Computed values

According to r2SCAN with a full core hole, an O atom (neighbours In at 2.07 Å (which has 5 O), In at 2.14 Å (4 O), In at 2.20 Å (6 O); 2.36 Å from the defect) at an O vacancy (charge +2; the missing O was bonded to 4 In; nearest metals In at 2.2 Å, In at 2.5 Å, In at 2.5 Å, In at 2.6 Å and In at 3.1 Å) in amorphous In-Ga-Zn oxide (In:Ga:Zn = 4:1:1) (remark: such values missed their lab check; a learned potential made the glass) has an oxygen K-edge absorption threshold shift ΔE relative to the same atom in the absence of the defect of -0.20 eV and an O K-edge XAS spectral centroid relative to that of the same atom in the absence of the defect of 0.16 eV.